Computed values

compound	space group	theory	remark	ΔHf [eV/atom]
Ta2B	I4/mcm	revTPSS	doubtful: it includes the strain energy of another functional's geometry	-0.59